[the bands' velocities (r2SCAN, with PBEsol's spin-orbit correction)] Pd8Te (I4/mmm): plasma energy in r2SCAN, with any correction for spin-orbit coupling = 4.16 eV
[r²SCAN] Be2Ge2As3P (C2): magnetic moment = 0.00 μB per atom
[strained cells' stresses (r2SCAN+rVV10)] AuSbTe (C2/c, #15), temperature: 600, bands: hse06, carriers: electrons, doping: 19: longitudinal modulus, as AMSET was given it = 72 GPa
[DD-r2SCANH with spin-orbit coupling] Sn2Na2Br3Cl3 (R3, #146): excess of the least direct gap over the band gap by DD-r2SCANH = 0.01 eV
[r2SCAN+rVV10] RbBiO3 (Pm-3m): spin polarisation of the current, negative for the minority spin = 0.00 %, root-mean-square Fermi velocity = 2.66 10⁵ m/s, lowest plasma frequency of any direction = 2.49 eV, resistivity times mean free path = 33.0 10⁻¹⁶ Ω m², resistivity times mean free path, along the best axis = 33.0 10⁻¹⁶ Ω m², resistivity times mean free path, along the worst axis = 33.0 10⁻¹⁶ Ω m²
[r2SCAN+U] Pt2Pd2Ni4Zn3CdO16 (C2, #5): density = 7.46 g/cm³, energy above competing phases = 5 meV/atom
[r²SCAN] ThCoGe3 (I4mm): resistivity at 300 K of a square wire 8 nm wide in r2SCAN = 32.1 μΩ cm
[r²SCAN] SnAg2S2Cl2 (R-3m, #166): magnetic moment = 0.00 μB per atom
[r2SCAN+rVV10] Ba2PtIn2BiAs2 (P3m1): volume = 30.9 Å³ per atom
[Boltzmann equation in r2SCAN+rVV10] GaSiSe (R-3m, #166), temperature: 300: mean lattice thermal conductivity at 300 K by the Boltzmann equation in r2SCAN = 23.87 W/(m K), lattice thermal conductivity in its worst direction at 300 K by the Boltzmann equation in r2SCAN = 2.14 W/(m K), ratio of the lattice thermal conductivity in r2SCAN with dispersion forces at 300 K in the best direction to that in the worst = 16.3, mean width of the phonons, as a share of their frequency, in r2SCAN with dispersion forces at 300 K = 0.6 %, share of the lattice thermal conductivity that is tunnelling between modes at 300 K by the Boltzmann equation in r2SCAN = 0.20 %
[r²SCAN] MgNb2B6 (P6/mmm): volume = 9.2 Å³ per atom
[phonons alone in r2SCAN, at 300 K] AlNbTiB6 (P-6m2, #187), spin-orbit: if heavy: phonon-limited resistivity at 300 K in r2SCAN, with any correction for spin-orbit coupling = 14.73 μΩ cm, mean free path of electrons at 300 K in r2SCAN, with any correction for spin-orbit coupling = 13.2 nm